Simulation summary

the ring-opening step cyclo[CCHCHCCHCH]* -> CHCHCCHCHC* on the W(110) surface was studied in optB88-vdW//rev-vdW-DF2 (remark: the same calculation in rev-vdW-DF2 missed its lab check), where its activation energy (E_a) relative to the adsorbed reactant state equals 0.77 eV.
the reaction Ir(acac)* → Ir(CH3C(O)CHC(CH2)O)* + H* on Al/Ir-terminated IrAl(110) (acac: acetylacetonate) was studied in r2SCAN+rVV10//rev-vdW-DF2 (remark: the same calculation in rev-vdW-DF2 missed its lab check), where its activation energy (E_a) relative to the adsorbed reactant state equals 0.68 eV.
the reaction B2* → 2 B* on Si-terminated C54-TiSi2(111) was studied in rev-vdW-DF2 (remark: this method missed its lab check; the saddle has no imaginary mode on a rigid slab; the surface itself rearranges; the barrier may be too low, as DFT didn't follow the whole path), where its activation energy (E_a) relative to the adsorbed reactant state equals 1.56 eV.
CHCHCHCH* → CHCHCHC* + H* on Ru(0001) was studied in rev-vdW-DF2 (remark: this method missed its lab check), where its activation energy (E_a) relative to the adsorbed reactant state equals 0.24 eV.
the fragmentation of adsorbed CH3CH into CH3 and CH adspecies on Si-terminated CoSi2(111) was studied in RPBE//rev-vdW-DF2, where its activation energy (E_a) relative to the adsorbed reactant state equals 2.05 eV.
decomposition of surface-bound SiF3 to SiF2* and F* on Ru/Si-terminated CsCl-type RuSi (110) was studied in optB88-vdW//rev-vdW-DF2 (remark: the same calculation in rev-vdW-DF2 missed its lab check), where its activation energy (E_a) relative to the adsorbed reactant state equals 0.81 eV.
cyclopentadiene dehydrogenation (CpH* → (Cp)* + H*) on Si-terminated TaSi2(10-12) was studied in r2SCAN+rVV10//rev-vdW-DF2 (remark: the same calculation in rev-vdW-DF2 missed its lab check; a much lower path may exist), where its activation energy (E_a) relative to the adsorbed reactant state equals 1.18 eV and its transition-state energy referenced to the vapour-phase reactant equals -0.34 eV.
the reaction Al(C2H5)3F* → Al(C2H5)2F* + C2H5* on Al-terminated Al3Ti(110) was studied in optB88-vdW//rev-vdW-DF2 (remark: the same calculation in rev-vdW-DF2 missed its lab check), where its activation energy (E_a) relative to the adsorbed reactant state equals 0.41 eV.
Al(N(CH3)2)3Br* decomposition to Al(N(CH3)2)3* + Br* on the Al termination of Al3Ta(110) was studied in rev-vdW-DF2 (remark: this method missed its lab check), where its activation energy (E_a) relative to the adsorbed reactant state equals 0.67 eV.
the reaction dmap* → CH3CHCH2N(CH3)CH3* + O* on Al-terminated θ-CuAl2(001) (dmap: 1-dimethylamino-2-propoxide) was studied in r2SCAN+rVV10//rev-vdW-DF2 (remark: the same calculation in rev-vdW-DF2 missed its lab check; a structure isn't fully relaxed), where its activation energy (E_a) relative to the adsorbed reactant state equals 1.15 eV.
the reaction Ni(acac)2* → Ni(CH3C(O)CHC(CH2)O)(acac)* + H* on Ni(111) (acac: acetylacetonate) was studied in r2SCAN+rVV10//rev-vdW-DF2 (remark: the same calculation in rev-vdW-DF2 missed its lab check; its magnetic state may differ from rev-vdW-DF2's), where its activation energy (E_a) relative to the adsorbed reactant state equals 0.17 eV.
the reaction cyclo[CCCHCHCHCH]* → CHCHCHCCCH* on Si-terminated hexagonal MoSi2(10-11) was studied in r2SCAN+rVV10//rev-vdW-DF2 (remark: the same calculation in rev-vdW-DF2 missed its lab check), where its activation energy (E_a) relative to the adsorbed reactant state equals 1.95 eV.